Simulation summary

ilmenite-type TiSnO3 | MS2 | ΔEf: -2.4 eV/atom
Er7Ir2Se2 in Imm2 | r2SCAN meta-GGA | ΔEf: -1.2 eV/atom
LiPdBe4 in #216 | r2SCAN meta-GGA | ΔEf: -0.3 eV/atom
Li3C12Te in #164 | r2SCAN meta-GGA | ΔEf: -0.2 eV/atom
KCuFe2O4 in #187 | r2SCAN+U | ΔEf: -1.5 eV/atom
PaTa2B3O12 in #15 | r2SCAN meta-GGA | ΔEf: -2.9 eV/atom
Ag2CuPO4 in #1 | r2SCAN+rVV10 | ΔEf: -1.3 eV/atom
ordered YSe0.75S0.25 in #166 | r2SCAN+rVV10 | ΔEf: -2.1 eV/atom
Mo3B4 in #71 | DFT (PBEsol) | ΔEf: -0.5 eV/atom
Rb5Cu5O8(O2)2 in #12 | r2SCAN+U | ΔEf: -1.0 eV/atom
Mg2AgB3 in #63 | r2SCAN meta-GGA | ΔEf: -0.1 eV/atom
Sc4O5 in #87 | r2SCAN meta-GGA | ΔEf: -3.5 eV/atom
CaMg2Ga2P4 in #166 | r2SCAN meta-GGA | ΔEf: -0.7 eV/atom
Sc5AsTe5 in C2/m | r2SCAN+rVV10 | ΔEf: -1.5 eV/atom
InGe2S in #164 | r2SCAN+rVV10 | ΔEf: -0.3 eV/atom
D022 HfAl3 in #139 | r2SCAN meta-GGA | ΔEf: -0.4 eV/atom
Ba2Fe4OS5 in #26 | r2SCAN meta-GGA | ΔEf: -1.3 eV/atom
Ag3B5O9 in #5 | HSE06 hybrid DFT | ΔEf: -1.9 eV/atom
GaSi4As in #44 | r2SCAN meta-GGA | ΔEf: -0.1 eV/atom
ZnAlPSe in #160 | r2SCAN+rVV10 | ΔEf: -0.8 eV/atom
ZrPt3 in P63/mmc | r2SCAN+rVV10 | ΔEf: -1.1 eV/atom
BS in #194 | HSE06+D3 | ΔEf: -0.5 eV/atom
SiC2 in #96 | r2SCANh | ΔEf: 0.8 eV/atom
AlAsO4 in Cmmm | HSE06 hybrid DFT | ΔEf: -2.0 eV/atom; vs measured: AlAsO4 (P3121): formation enthalpy = -1431.1 kJ/mol (298.15 K)